Computed values

Compound & Space group & Case & Method & Remark & Result \\
\hline
the reaction WCl6(g) + 2 (CH3)2NNH2(g) → W(s) + 2 CH3NCH2(g) + N2(g) + 6 HCl(g) & - & - & ωB97M-V with measured sublimation enthalpies & this method missed its lab check & 298 K reaction enthalpy -0.21 eV \\
reaction Al(C2H5)* + H* → Al* + C2H6* on Al/Cu-terminated η2-CuAl(001) (axes b < c < a) & - & - & harmonic transition-state theory on rev-vdW-DF2 & this method missed its lab check on barriers; a lower minimum lies just before the saddle & log₁₀(k_1/s⁻¹), forward step, per site with θ = 1 for each adsorbed reactant, T = 200 °C -0.5; log₁₀(k_1/s⁻¹), forward step, per site with θ = 1 for each adsorbed reactant, T = 300 °C 1.8; log₁₀(k_1/s⁻¹), forward step, per site with θ = 1 for each adsorbed reactant, T = 400 °C 3.4 \\
reaction Ti(CH3)2Cp2* → Ti(CH3)2(Cp)* + (Cp)* on Si-terminated C54-TiSi2(111) precovered with 3.9 N(CH3)2 per nm² & - & 1.82 nm² cell & r2SCAN+rVV10//rev-vdW-DF2 & the same calculation in rev-vdW-DF2 missed its lab check on clean surfaces' barriers; the search may have missed a lower arrangement of the layer; a lower path may have been missed; only an estimate, as no saddle converged & energy barrier for the surface reaction from the adsorbed initial state 3.00 eV; transition-state energy relative to the gas-phase reactant 2.39 eV \\
ZrSiO4 & I41/amd & Al on Si's site next to a vacancy of O, charge +2, spin 1/2, about C1 symmetry, nucleus: Zr with 8 O at 2.13 to 2.32 Å, 4.73 Å from the atom with the most spin & r2SCAN on HSE06 geometries & the isotropic part lacks core polarization; in a test radical the isotropic part was over 25% off the all-electron value & ⁹¹Zr dipolar hyperfine term T (A∥ = a_iso + 2T) -0.45 MHz \\